crystal & space group & system & method & remark & result \\
\hline
alpha-quartz SiO2 & - & C_O-Li_i associate & hybrid DFT (HSE06) & the host may rearrange around C_O–Li_i(+3); C_O–Li_i(+3) may not be converged & metastable (3+/2+) triple donor level above the valence band 1.46 eV; metastable (3+/2+) triple donor level below the conduction band 6.32 eV \\
marcasite-type RuAs2 & Pnnm & (110)-oriented surface, top layer As, then As and 2 Ru & DFT (r2SCAN) & - & work function φ 4.6 eV \\
Al4 Ba7 Ge9 & Fmm2 & (111)-oriented surface, top layer Al, then Ba & DFT (r2SCAN) & - & work function φ 3.2 eV \\
ordered CrSeI0.5Br0.5 & Pmm2 & - & r²SCAN+rVV10 & - & calculated 1L band gap 0.56 eV; calculated monolayer minimum same-spin direct bandgap 0.67 eV; calculated monolayer bandgap with SOC 0.43 eV \\
θ-Al2O3 & C2/m & N on O's site & hybrid DFT (HSE06) & - & (3+/2+) triple donor level above the valence band 0.41 eV; (3+/2+) triple donor level below the conduction band 6.16 eV; (2+/1+) double donor level above the valence band 0.57 eV; (2+/1+) double donor level below the conduction band 6.00 eV; (1+/0) donor level above the valence band 1.30 eV; (1+/0) donor level below the conduction band 5.27 eV \\
Al3O3N & Pnma & (001) surface, ending in half a plane of Al2O4 over Al, from the bulk band edges & DFT (r2SCAN) & - & valence band maximum below the vacuum level 8.2 eV \\
maslovite (BiPtTe) & - & (210)-oriented surface, top layer a half-occupied layer of Pt, then BiTe & r²SCAN+rVV10 & - & work function φ 4.5 eV \\
T2-MgAl2C2 & - & C_Al center, at the chemical potential limit most favorable to the defect & r²SCAN with HSE06 band edges & - & defect formation energy at mid-gap 3.95 eV \\
delafossite YCuO2 & R-3m & F_O center, at the chemical potential limit most favorable to the defect & r²SCAN with HSE06 band edges & further charges may be stable & formation energy in the +1 charge state with the Fermi level at the valence band maximum 0.33 eV; formation energy in the 0 charge state with the Fermi level at the valence band maximum 2.82 eV; formation energy in the -1 charge state with the Fermi level at the valence band maximum 5.55 eV \\
AgAlSeS & I212121 & (110) surface, ending in S over AgAl and, on the other side, ending in Se over AgAl & DFT (r2SCAN) & - & surface energy averaged over both terminations 0.49 J m⁻²; mean direction-averaged surface stress (tensile positive) 0.5 N/m \\
As3 Ba2 Ti1 & Cmcm & (100)-oriented surface, top layer BaAs, then TiAs & r²SCAN+rVV10 & - & vertical relaxation of surface barium (negative towards the centre of the slab) -0.04 Å; vertical relaxation of surface arsenic (negative towards the centre of the slab) 0.01 Å \\
B2 S6 Sr3 & C2/c & (001)-oriented surface, top layer S, then Sr & DFT (r2SCAN) & - & direction-averaged surface stress (tensile positive) 0.5 N/m \\
Ba1 Co1 F6 Mg1 & C2/c & (111)-oriented surface, top layer F, then Co and F, from the bulk band edges & r²SCAN+U & - & conduction band minimum below the vacuum level 2.4 eV \\
Sr3O(CO4) & I4/mcm & O vacancy, site 16l at 0.12 0.62 0.33 & hybrid DFT (HSE06) & - & (2+/0) transition level above the valence band 3.43 eV; (2+/0) transition level below the conduction band 3.15 eV; (0/1-) acceptor level above the valence band 5.81 eV; (0/1-) acceptor level below the conduction band 0.77 eV \\
alpha-GeTe & R3m & Rh on Ge's site & r²SCAN+rVV10 with HSE06 band edges & further charges may be stable & zero-phonon line (ZPL) for electron capture at q = 0 0.39 eV; relaxation energy for electron capture in charge state 0 0.09 eV; peak photon energy emitted if electron capture by the 0 charge state is radiative 0.30 eV; emission FWHM at 300 K for electron capture in charge state 0 0.16 eV \\
Cu2 Hg1 S1 Si1 Te3 & Cm & V_Si center & r²SCAN+rVV10 with HSE06 band edges & - & photoluminescence linewidth at 300 K for recombination of a valence-band hole with the defect in charge state +1 0.21 eV \\
Bi1 Ca1 Cu1 S3 & P21/m & (10-1)-oriented surface, top layer Ca, then S & DFT (r2SCAN) & - & calculated band gap at the surface 1.33 eV \\
CaCoSi & P4/nmm & Co and Si on each other's sites, charge: 0 & r²SCAN+rVV10 & - & antisite pair formation energy (nearby sites) 2.87 eV \\
Sb2 Te3 & P-3m1 & - & r²SCAN+rVV10 & - & monolayer IP 5.10 eV; E_vac − E_CBM (monolayer) 4.20 eV; vertical distance between the top and bottom atoms of a layer 7.37 Å; relaxation strain of the exfoliated layer 0.0 %; bulk interlayer spacing 10.58 Å; distance of closest approach between atoms of different layers 4.04 Å \\
rutile SnO2 & P42/mnm & Ga on Sn's site, in the growth that favours it most & r²SCAN with HSE06 band edges & further charges may be stable & defect formation energy at mid-gap 1.64 eV \\
Bi4 O11 Ru2 & P-1 & (010)-oriented surface, top layer BiO, then O and Bi, from the bulk band edges & DFT (r2SCAN) & - & valence band maximum below the vacuum level 4.9 eV \\
perovskite YGaO3 & - & Si_Ga center & DD-RSH-CAM & - & (1+/0) donor level above the valence band 6.98 eV; (1+/0) donor level below the conduction band 0.02 eV \\
cubic KY3F10 & - & O_F center, 32f lattice site located at 0.39, 0.39, 0.39 & r²SCAN with HSE06 band edges & - & zero-phonon line (ZPL) for electron capture at q = 0 5.65 eV; relaxation energy for electron capture in charge state 0 1.83 eV; mean phonon energy Eph for capture of an electron by the 0 charge state 43 meV; lower bound on the Huang–Rhys factor S for electron capture in charge state 0 42.7; classical ΔEb for nonradiative electron capture at charge 0 1.99 eV; peak photon energy emitted if electron capture by the 0 charge state is radiative 3.82 eV \\
Ag1 Ba6 Pd1 & P-31c & (0001)-oriented surface, top layer a half-occupied layer of Ag, then 3 Ba & DFT (r2SCAN) & - & vertical relaxation of surface silver (negative towards the centre of the slab) 0.02 Å \\